A surface O atom (bonded to Ge, and to In of the adsorbate; level with the adsorbate-free surface's top heavy atom) beside the adsorbed product of the step O-H* + InMe3 → O-InMe2* + CH4 on Ge(100)-(2×1) with every dimer capped by one OH and one H, the OH groups aligned on one side of the row (adsorbed at an areal density of 0.78/nm²) was studied in r2SCAN on r2SCAN+rVV10 geometries (remark: the product may have lower forms), where its Bader charge of O (ground state) equals -1.24 e and its Bader charge of O (with the core hole, counting its charge) equals -0.77 e.